Computed values

## (11-20) ordered AlAs₀.₆Sb₀.₄ surface (R3m, no. 160), 6.2 Å film
PBEsol results
E_vac − E_VBM: 5.15 eV